First-principles data

1. tetragonal polymorph of ZrO₂ (P42/nmc) with 12.5% of its cations replaced by La, one cation plane normal to the polar phase's b axis being filled before the adjacent one is started, and 3.12% of its O sites left vacant to balance the charge, no external stress, supercell composition Zr₂₈La₄O₆₂: r2SCAN meta-GGA (remark: the same calculation in r2SCAN+rVV10 missed its lab check; the tetragonal cell is distorted, and is tetragonal only on average) mean strain-clamped static permittivity, electronic plus ionic 29.2, ε_min^S (static, smallest principal value) 24.6, intermediate principal component of the static permittivity tensor (clamped) 30.2, largest principal static εr at constant strain 32.9
2. SiO₂/Si(110), Si atom (bonded to 4 Si at 2.33 to 2.38 Å; 3.8 Å from the defect's centre; 8.5 Å into the Si from the interface) at a Si vacancy (charge -1; spin moment 1 μB; 6.7 Å into the Si from the interface) in a stack: r²SCAN ΔSCF on HSE06 geometries (remark: atoms' shifts narrowly missed their lab check; one small model of the interface; the mean of any spin-split line; the frozen core made Si's shifts 12% too large in test molecules) Si 2p core-level shift (CLS) referenced to the same atom in the defect-free cell -0.44 eV